Formula & Space group & System & Theory & Remark & Result \\
\hline
WMoSe$_4$ & #51 & nanosheet, 1-layer & r²SCAN+rVV10 & doubtful & effective mass of electrons 0.51 mₑ \\
Hf3ZrSe8 & P2/m & sheet, 1 layer & PBE+D3(BJ) & - & mean nearest-neighbor separation 2.672 Å; out-of-plane distance between the outermost atoms 3.172 Å; lattice constant a 6.462 Å; unit-cell edge length b 7.487 Å \\